Calculated properties

PET-MAD-S 1.6 (machine-learned potential) gives a 2D sheet of MoTe₂ (uniaxial strain of +2% in the sheet plane, transverse to the shortest primitive vector) a strain energy of 3.337 meV atom⁻¹ and a σ2D (uniaxial, tensile positive) of 1.516 N/m.